Simulation summary

With DFT-HSE06, we obtain for interstitial H near the interface of SiO2 on relaxed Si0.25Ge0.75(001) (0.4 Å into the Si0.25Ge0.75 from interface 1, bonded to 2 Si at charge +1, bonded to 1 Si at charge -1) (remark: one site in one model; a metastable level; its rebonding leaves an atom further out short of a bond; this method missed its lab check) an energy of the 0/-1 transition level relative to the valence-band edge of Si$_{0.25}$Ge$_{0.75}$ of 0.26 eV, an energy from the 0/-1 defect transition level up to the Si$_{0.25}$Ge$_{0.75}$ CBM of 0.57 eV, a 0/-1 CTL referenced to the VBM of amorphous SiO$_{2}$ of 4.62 eV and a trap depth below the conduction band of amorphous SiO$_{2}$, 0/-1 transition of 2.86 eV. Calculations on the $\mathrm{Ta_{Hf}}$–$\mathrm{Y_{Hf}}$ complex in monoclinic hafnium oxide (charge +1, spin 1/2, about C1 symmetry, nucleus: Y with 7 O at 2.16 to 2.37 Å, part of the defect, 2.37 Å from the atom with the most spin) with DFT-HSE06 (remark: the isotropic part lacks core polarization) yield a ⁸⁹Y HFC principal value (smallest in magnitude) of 2.04 MHz, a ⁸⁹Y hyperfine A-tensor eigenvalue of second-largest magnitude of 2.68 MHz and an yttrium-89 principal hyperfine coupling of greatest magnitude of 2.89 MHz. Calculations on the surface reaction Al(CH$_{3}$)$_{2}$Cl$_{2}$* → Al(CH$_{3}$)$_{2}$Cl* + Cl* on aluminum-terminated D023-ZrAl$_{3}$(110) with harmonic transition-state theory on optB88-vdW//rev-vdW-DF2 (remark: the same calculation in rev-vdW-DF2 missed its lab check on barriers) yield a log₁₀ of the forward rate constant k$_{f}$ (s⁻¹) at 200 °C of 7.3, a log₁₀ of the forward rate constant k$_{f}$ (s⁻¹) at 300 °C of 8.2, a log₁₀ of the forward rate constant k$_{f}$ (s⁻¹) at 400 °C of 8.8 and a lg(k$_{rev}$/s⁻¹) at 300 °C, site-normalised, unit coverages of 6.8. Calculations on the $\mathrm{In_{Si}}$–$\mathrm{Cr_{i}}$ complex in diamond cubic silicon (charge +1, spin 2, about Cs symmetry, nucleus: Cr with 9 Si at 2.52 to 2.85 Å and 1 In at 2.61 Å, part of the defect and with the most spin) with r2SCAN on HSE06 geometries (remark: not checked against measurements) yield a ⁵³Cr quadrupole coupling constant of 10.2 MHz. With DD-PBE0 on r2SCAN+rVV10 geometries, we obtain for SrTiO$_{3}$ in the perovskite structure with 4 Ba and 4 Zr substituting for Sr and Ti, respectively, per 8 f.u. (single stress-free SQS cell, P1) (remark: not checked against measurements) a calculated E$_{g}$ of 4.4 eV. Calculations on AuAl$_{2}$ (purple plague) (space group Fm$\bar{3}$m) with PBEsol on rescaled r2SCAN geometries (remark: not checked against measurements) yield a bulk Sharvin conductance per unit area in the [1$\bar{1}$0] direction at 300 K of 0.717 ×10¹⁵ S/m². Calculations on the gas-phase protolysis Ru(CH3)Cp(CO)2 + HI → Ru(CH3)I(CO)2 + CpH with transition-state theory with Eckart tunneling on PW6B95-D3(BJ)//ωB97X-D3(BJ) (remark: the same calculation in ωB97M-V missed its lab check on rates) yield a log10 of the high-pressure-limit rate constant (cm³ molecule⁻¹ s⁻¹) at 100 °C of -28.9, a log10 of the high-pressure-limit rate constant (cm³ molecule⁻¹ s⁻¹) at 200 °C of -25.7, a log10 of the high-pressure-limit rate constant (cm³ molecule⁻¹ s⁻¹) at 300 °C of -23.6 and a log10 of the high-pressure-limit rate constant (cm³ molecule⁻¹ s⁻¹) at 400 °C of -22.1. With r2SCAN+rVV10, we obtain for a 5-atom Sn cluster on Ag(111) (lowest heaped or upright form) a shortest Sn-Sn bond length in the cluster of 3.00 Å, a shortest interatomic distance to Ag in the surface of 2.79 Å, a cluster charge by Bader (QTAIM) partitioning of 0.58 e, a net Hirshfeld spin moment of the cluster of 0.0 μ_B and a cluster–support adhesion energy, E$_{adh}$ (gas-phase cluster fixed in the adsorbed geometry as reference, positive for binding) of 6.40 eV. Calculations on the point defect $\mathrm{Ta_{i}}$ in Mg$_{3}$CdTe$_{4}$ (space group P$\bar{4}$3m) (chemically ordered alloy) with r2SCAN+rVV10 with HSE06 band edges (remark: a lower state may be missing; a charge may not be stable) yield a highest stable charge state of 3 e. Calculations on an H atom (of a hydroxyl; nearest O at 1.008 and 1.65 Å; its O has Zn at 1.98 Å (which has 4 O), Zn at 2.02 Å (4 O), Zn at 2.03 Å (4 O)) at interstitial H (charge +1; as a hydroxyl; nearest metals Zn at 2.4 Å, Zn at 2.5 Å, Zn at 2.5 Å, Zn at 2.6 Å and Zn at 2.6 Å) in non-crystalline Ga-Zn oxide of metal composition Ga:Zn = 1:5 with DFT-r2SCAN (remark: such values missed their lab check, which had only other elements; a learned potential made the glass) yield a ²H NMR quadrupolar coupling parameter C_Q of 0.174 MHz and an EFG tensor asymmetry of 0.03. With rev-vdW-DF2, we obtain for dissociation of adsorbed CH$_{2}$C into CHC* and H* on Al-terminated Ni$_{2}$Al$_{3}$(10$\bar{1}$1) a C–H distance in the transition state, breaking bond of 1.80 Å, a magnitude of the TS imaginary frequency with the slab atoms held fixed of 700 cm-1, a Bader charge on the adsorbate in the transition state (net) of -2.88 e and a ΔZPE‡ (forward) of -0.15 eV. Calculations on the etch step (*O)3SiF + ClF3(g) → (*O)2SiF2 + *OClF2 (ClF3 breaking the Si-O back bond) on amorphous SiO2 with 4.1 F per nm² (at the Si that starts bonded to F at 1.56, O at 1.61, O at 1.62 and O at 1.64 Å, whose 1.64 Å bond breaks, 1.45 nm² cell) with transition-state theory on RPBE//r2SCAN+rVV10 (remark: r2SCAN+rVV10 missed its lab check on barriers; a lower path may exist; one patch of a glass that a learned potential made; one site of one small amorphous model; the surface is metastable, as it has a lower form) yield a decadic logarithm of the barrier-crossing frequency per vacant site in s⁻¹ from the gas at 1 Torr and 25 °C of -22.4, a decadic logarithm of the barrier-crossing frequency per vacant site in s⁻¹ from the gas at 1 Torr and 250 °C of -12.5 and a decadic logarithm of the barrier-crossing frequency per vacant site in s⁻¹ from the gas at 1 Torr and 600 °C of -7.1. Calculations on Li at the Cu/TiN coincidence phase boundary with (111) planes facing each other and N-terminated TiN (one impurity atom per 0.66 nm², near-coincidence match of 4:3 surface cells, in-plane rotation 30°, misfit accommodated by straining TiN -2.4% and -2.4%) with DFT-PBEsol (remark: not checked against measurements; an idealized interface, with no sites tried inside the TiN) yield a ΔE$_{seg}$ for the most stable segregation site, bulk Cu substitutional reference (negative = attractive) of -1.02 eV. Calculations on the etch step CHF3(g) → CF2 (near the surface, with no covalent bond to it) + F (on 1 C) + H (on 1 C) (CHF3 breaking its C-F bond) on bare diamond(100) surface in its (2×1) symmetric-dimer reconstruction (in-plane cell area of 1.01 nm²) with r2SCAN+rVV10 (remark: other bonds change too; r2SCAN+rVV10's magnetism here may be an artefact; charges from the smooth valence density) yield a total QTAIM charge of the gas-derived atoms at the transition state of 0.01 e. Calculations on O2 adsorbed on Ru(10-15) precovered with 2.4 Me-amd per nm² (1.69 nm² cell, Me-amd: N,N'-dimethylacetamidinate) with RPBE//rev-vdW-DF2 (remark: the same calculation in rev-vdW-DF2 missed its lab check on clean surfaces; an adsorbed state may be short-lived; it may split as it lands; the clean surface's cell may differ in width) yield a weakening of adsorption relative to the clean surface (positive if weaker) of 1.44 eV. With HSE06 on r2SCAN+rVV10 geometries, we obtain for the perovskite modification of KTaO$_{3}$ ((110) film at 0% biaxial strain, space group Pm-3m) (remark: not checked against measurements) a calculated E$_{g}$ of 3.6 eV. With LAK on r2SCAN geometries, we obtain for an In atom (bonded to 5 O; 3.41 Å from the defect) at interstitial H (charge -1; as a hydroxyl; nearest metals Zn at 2.5 Å, In at 2.6 Å, In at 2.9 Å, In at 2.9 Å and In at 3.0 Å) in non-crystalline In-Zn oxide of metal composition In:Zn = 5:1 (remark: such values missed their lab check, which had only other elements; a learned potential made the glass; it may ionize in a larger cell; metals trap two of the electrons, and in HSE06 such forms are almost never as stable as charge +1) a QCC C_Q for In-115 of 216 MHz. Calculations on Ge–Ge bond cleavage in GeH$_{2}$(OH)-GeH$_{3}$ (Ge cluster model) by H2O, assisted by NH$_{3}$, in aqueous solution (3 extra explicit H2O, [etchant] = 1 M, associative pathway) with PBE0-D3(BJ)/SMD//B3LYP-D4 (remark: this method missed its lab check; ωB97M-V's barriers for Ge and SiGe are far above those from measured etch rates) yield a Gibbs free energy barrier at 25 °C (largest rise from the reactants or any preceding minimum) of 107.2 kJ mol⁻¹ and a log10 of the pseudo-first-order Eyring rate constant per bond in s⁻¹ at 25 °C and 1 mol/L etchant of -6.0. Calculations on an In atom (with a share of the trapped electrons; neighbours O at 2.15, 2.16, 2.19 and 2.27 Å; nearest metal Ga at 2.65 Å; 1.77 Å from the defect) at an O vacancy holding one H (charge -1; as H on metal; the missing O was bonded to 1 In and 2 Ga; nearest metals Ga at 1.7 Å, In at 1.8 Å, Ga at 2.2 Å, Ga at 3.2 Å and Ga at 3.3 Å) in amorphous In-Ga oxide (In:Ga = 1:5) with HSE06 on r2SCAN geometries (remark: such values missed their lab check, which had only other elements; a learned potential made the glass; metals trap two of the electrons, and in HSE06 such forms are almost never as stable as charge +1) yield a QCC C_Q for In-115 of 340 MHz and an EFG tensor asymmetry of 0.72. Calculations on the product complex of the gas-phase ligand exchange Pt(MeCp)(CH3)3 + TiCl4 → Pt(MeCp)(CH3)2Cl + Ti(CH3)Cl3 (total electron spin 0) with ωB97X-D3(BJ) yield a scissile Pt–C bond distance of 6.01 Å, a bond order (Mayer) of the Pt–C bond broken on going from reactants to products of 0.00, a scissile Ti–Cl bond distance of 2.67 Å, a bond order (Mayer) of the Ti–Cl bond broken on going from reactants to products of 0.39, a separation of the platinum and chlorine atoms between which the reaction forms a bond of 2.34 Å and a MBO(Pt–Cl) for the bond formed during the reaction of 0.61. With r2SCAN-D4//ωB97X-D3(BJ), we obtain for the product complex of the gas-phase protolysis TaCp(CO)4 + HI → TaI(CO)4 + CpH (singlet) (remark: not checked against measurements) a relative enthalpy ΔH at 298 K (isolated reactants taken as zero) of 9.4 kJ mol⁻¹. With rev-vdW-DF2, we obtain for SiH$_{4}$(ads) → SiH$_{3}$(ads) + H(ads) on Mo(321) at a Si precoverage of 5.4 nm⁻² (A = 1.11 nm²) (remark: this method missed its lab check on clean surfaces' barriers; an adsorbed state may be short-lived) an E$_{a}$,rev (from separately adsorbed products) of 0.98 eV. With DFT-PBEsol, we obtain for a single Co adatom on bare rutile TiO2(110) (remark: the same calculation in r2SCAN+rVV10 missed its lab check on barriers; the adatom is metastable, as it's lower once it enters or rearranges the surface; depends on the slab's thickness) an activation energy for adatom hopping along the easiest direction of 0.611 eV and a surface migration energy by the hopping mechanism, second easiest direction of 1.063 eV. With DFT-r2SCAN, we obtain for NaCl (sodium chloride) (space group Fm$\bar{3}$m) (under [111] uniaxial tensile stress) (remark: past the first instability in r2SCAN) a strain energy at 22.5% tensile strain of 124.0 meV atom⁻¹, a strain energy at 25% tensile strain of 151.8 meV atom⁻¹, a strain energy at 27.5% tensile strain of 181.8 meV atom⁻¹, a strain energy at 30% tensile strain of 214.1 meV atom⁻¹, a strain energy at 32.5% tensile strain of 248.3 meV atom⁻¹ and a strain energy at 35% tensile strain of 284.3 meV atom⁻¹.